Simulation summary

Q: What does PET-OMat-S (machine-learned potential) give for trigonal Co₇Cu₃ [No. 156]?
A: The elastic tensor component C44 is 57.64 GPa.